Simulation summary

Within DFT (r2SCAN), AgNaP2O6 (space group C2/c) is found to have a field gradient Vzz (P) of -8.40 ×10²¹ V/m² and a field gradient's asymmetry (P) of 0.50.
CaNi4In intermetallic (space group F-43m) was studied in DFT (r2SCAN), where its permittivity at 633 nm (ε1) equals -13 and its permittivity at 633 nm (ε2) equals 14.